Calculated properties

PBE0-D3(BJ) on r²SCAN+rVV10 geometries predicts that the reaction Ge-S + HF → Ge-F + H-S of one molecule with one Ge-S bond in glassy GeS2 (one representative site, d(Ge–S) = 2.26 Å, ∠Ge–S–Ge = 82°, attacked Ge bound to 4 S, leaving S to 2 Ge) (remark: not checked against measurements; a learned potential made the glass) has a pre-reaction complex (PRC) formation energy from the free gas molecule and the empty glass host of 0.11 eV. r²SCAN+rVV10 gives the reaction Si-H + HCl → Si-Cl + H2 of one molecule with one Si-H bond in hydrogenated a-SiCN containing 39 atom % H (Si36N22C28H54 supercell) (attack at Si bearing 2 H and 2 C, leaving H attached to 1 Si, one 1.49 Å bond chosen as representative) (remark: not checked against measurements; the glass is a bond-switching model) a pre-reaction complex (PRC) formation energy from the free gas molecule and the empty glass host of -0.61 eV. r²SCAN on r²SCAN+rVV10 geometries predicts that the reaction B-O + HCl → B-Cl + H-O of one molecule with one B-O bond in Si28B6P4O75 model of BPSG with three B and two P for every 14 Si (attack on B with 3 O ligands, at one bond of length 1.37 Å selected for a low TS, leaving O attached to 1 B and 1 Si at 118° relative to the bond) (remark: not checked against measurements; the glass is a bond-switching model) has a pre-reaction complex (PRC) formation energy from the free gas molecule and the empty glass host of -0.33 eV. rev-vdW-DF2 on r²SCAN+rVV10 geometries gives the reaction Si-N + H2 → Si-H + H-N of one molecule with one Si-N bond in hydrogenated amorphous silicon nitride (a-SiN:H, 20 at.% H, Si44N62H26 supercell) (single typical site: bond length 1.71 Å, Si under attack with 4 N neighbors, departing N with 3 Si neighbors and angles to the bond of 111° and 131°) (remark: not checked against measurements; the glass is a bond-switching model) a pre-reaction complex (PRC) formation energy from the free gas molecule and the empty glass host of 0.44 eV. r²SCAN on r²SCAN+rVV10 geometries predicts that the reaction Si-O + NH3 → Si-NH2 + H-O of one molecule with one Si-O bond in p-OSG (SiCOH) with 2 CH3 per 3 Si (cell composition Si27C18O45H54) (one typical bond, r = 1.62 Å, θ(Si–O–Si) = 152°, nearest neighbors of attacked Si: 3 O and 1 C, of leaving O: 2 Si) (remark: not checked against measurements; the glass is a bond-switching model) has a pre-reaction complex (PRC) formation energy from the free gas molecule and the empty glass host of -0.22 eV. rev-vdW-DF2 on r²SCAN+rVV10 geometries predicts that the reaction B-C + NH3 → B-NH2 + H-C of one molecule with one B-C bond in amorphous SiBCN with 8% H (modelled as Si28B24N54C8H10) (at one 1.57 Å bond picked as typical, with the attacked B bonded to 2 N and 1 C, and the leaving C to 2 B and 2 Si at angles of 108°, 113° and 114° to the bond) (remark: not checked against measurements; the glass is a bond-switching model; this glass's gap and easiest reactions may be those of defects) has a pre-reaction complex (PRC) formation energy from the free gas molecule and the empty glass host of -0.24 eV. rev-vdW-DF2 on r²SCAN+rVV10 geometries predicts that the reaction Si-O + HF → Si-F + H-O of one molecule with one Si-O bond in densified a-SiO2 (one bond selected for low ETS, r = 1.65 Å, CN(attacked Si) = 4 O, CN(leaving O) = 2 Si, θ(Si–O–Si) = 124°) (remark: not checked against measurements; the glass is a bond-switching model) has a pre-reaction complex (PRC) formation energy from the free gas molecule and the empty glass host of 0.03 eV. PBE0-D3(BJ) on r²SCAN+rVV10 geometries predicts that the reaction Si-O + NH3 → Si-NH2 + H-O of one molecule with one Si-O bond in amorphous Al2SiO5 (at one 1.6 Å bond picked for a low product, with the attacked Si bonded to 4 O, and the leaving O to 1 Si and 1 Al at an angle of 156° to the bond) (remark: not checked against measurements; a learned potential made the glass; other bonds change too; the search is unsure in glasses with a metal) has a pre-reaction complex (PRC) formation energy from the free gas molecule and the empty glass host of -1.27 eV. rev-vdW-DF2 on r²SCAN+rVV10 geometries gives the reaction Si-O + HF → Si-F + H-O of one molecule with one Si-O bond in fluorosilicate glass (SiOF) with 7% F (modelled as Si36F8O68) (at one 1.62 Å bond picked for a low transition state, with the attacked Si bonded to 1 F and 3 O, and the leaving O to 2 Si at an angle of 122° to the bond) (remark: not checked against measurements; the glass is a bond-switching model) a pre-reaction complex (PRC) formation energy from the free gas molecule and the empty glass host of -0.32 eV. r²SCAN on r²SCAN+rVV10 geometries predicts that the reaction Si-C + HF → Si-F + H-C of one molecule with one Si-C bond in hydrogenated amorphous silicon carbide (a-SiC:H, 42 at.% H, Si40C44H60 cell) (at one 1.91 Å bond picked for a low product, with the attacked Si bonded to 1 H and 3 C, and the leaving C to 1 H and 3 Si at angles of 101°, 103° and 131° to the bond) (remark: not checked against measurements; the glass is a bond-switching model) has a pre-reaction complex (PRC) formation energy from the free gas molecule and the empty glass host of -0.16 eV. r²SCAN+rVV10 predicts that the reaction Si-O + H2O → Si-OH + H-O of one molecule with one Si-O bond in glassy MgSiO3 (one scissile bond of 1.71 Å chosen for a low-energy product, 4 O around the attacked Si, 2 Si and 1 Mg around the leaving O at 112° and 112° to the scissile bond) (remark: not checked against measurements; a learned potential made the glass; other bonds change too; the search is unsure in glasses with a metal; counted from a lower form of the glass) has a pre-reaction complex (PRC) formation energy from the free gas molecule and the empty glass host of -0.52 eV. r²SCAN+rVV10 predicts that the reaction Si-C + H2 → Si-H + H-C of one molecule with one Si-C bond in silicon oxycarbide (amorphous, 9 at% C, 0 at% H, model formula Si42C10O64) (at a 1.92 Å scissile bond chosen as representative, where the attacked silicon has 2 O and 2 C ligands and the leaving carbon binds 4 Si, its other bonds at 100°, 110° and 113° to this one) (remark: not checked against measurements; the glass is a bond-switching model) has a pre-reaction complex (PRC) formation energy from the free gas molecule and the empty glass host of 1.46 eV. PBE0-D3(BJ) on r²SCAN+rVV10 geometries predicts that the reaction Si-Si + HF → Si-F + H-Si of one molecule with one Si-Si bond in amorphous silicon nitride with excess silicon and 13 at.% incorporated H (SiN:H, simulated as Si52N56H16) (for a typical Si–Si bond of 2.34 Å, with 3 N and 1 Si neighbors on the attacked atom and 3 N and 1 Si on the leaving atom, whose other bonds make angles of 94°, 101° and 129° with this bond) (remark: not checked against measurements; the glass is a bond-switching model) has a pre-reaction complex (PRC) formation energy from the free gas molecule and the empty glass host of -0.25 eV. PBE0-D3(BJ) on r²SCAN+rVV10 geometries predicts that the reaction P-O + H2 → P-H + H-O of one molecule with one P-O bond in phosphorus-doped oxide (PSG) with 1 P per 8 Si (Si32P4O74 cell) (for one 1.57 Å bond taken as typical, with O (linking 1 P and 1 Si at 153°) displaced from the attacked P (4-fold coordinated by O)) (remark: not checked against measurements; the glass is a bond-switching model) has a pre-reaction complex (PRC) formation energy from the free gas molecule and the empty glass host of -0.15 eV. r²SCAN+rVV10 predicts that the reaction Al-O + H2O → Al-OH + H-O of one molecule with one Al-O bond in glassy Al3O3N (for a single 1.74 Å bond selected for its low transition-state energy, attacked Al coordinated by 3 O and 1 N, leaving O by 3 Al at 117° and 126° to that bond) (remark: not checked against measurements; a learned potential made the glass; other bonds change too; the search is unsure in glasses with a metal) has a pre-reaction complex (PRC) formation energy from the free gas molecule and the empty glass host of -0.47 eV. PBE0-D3(BJ) on r²SCAN+rVV10 geometries gives the reaction Ge-O + H2O → Ge-OH + H-O of one molecule with one Ge-O bond in amorphous GeO2 (at one 1.75 Å bond picked for a low transition state, with the attacked Ge bonded to 4 O, and the leaving O to 2 Ge at an angle of 126° to the bond) (remark: not checked against measurements; a learned potential made the glass) a pre-reaction complex (PRC) formation energy from the free gas molecule and the empty glass host of -0.61 eV. PBE0-D3(BJ) on r²SCAN+rVV10 geometries predicts that the reaction Ti-O + NH3 → Ti-NH2 + H-O of one molecule with one Ti-O bond in amorphous TiO2 (at one 1.92 Å bond picked as typical, with the attacked Ti bonded to 6 O, and the leaving O to 3 Ti at angles of 97° and 155° to the bond) (remark: not checked against measurements; a learned potential made the glass; other bonds change too; the search is unsure in glasses with a metal) has a pre-reaction complex (PRC) formation energy from the free gas molecule and the empty glass host of 1.54 eV. r²SCAN+rVV10 predicts that the reaction Si-Si + NH3 → Si-NH2 + H-Si of one molecule with one Si-Si bond in a-SiOₓ (x = 1.5, Si44O66 model) (for a typical Si–Si bond of 2.29 Å, with 2 O and 2 Si neighbors on the attacked atom and 1 O and 3 Si on the leaving atom, whose other bonds make angles of 101°, 104° and 110° with this bond) (remark: not checked against measurements; the glass is a bond-switching model) has a pre-reaction complex (PRC) formation energy from the free gas molecule and the empty glass host of -0.65 eV. r²SCAN+rVV10 predicts that the reaction Si-O + H2O → Si-OH + H-O of one molecule with one Si-O bond in organosilicate glass (SiCOH) with CH2 as a quarter of its bridges (modelled as Si32C16O48H32) (at one 1.63 Å bond picked for a low transition state, with the attacked Si bonded to 4 O, and the leaving O to 2 Si at an angle of 134° to the bond) (remark: not checked against measurements; the glass is a bond-switching model) has a pre-reaction complex (PRC) formation energy from the free gas molecule and the empty glass host of -0.52 eV.